Calculated properties

Mn substituting for Co at the Σ11 (113)[1-10] symmetric tilt grain boundary in fluorite CoSi2, 1.07 solute atoms per nm² | r²SCAN (remark: not checked against measurements) | lowest segregation energy relative to the same kind of site in bulk CoSi2 (negative if bound) -1.11 eV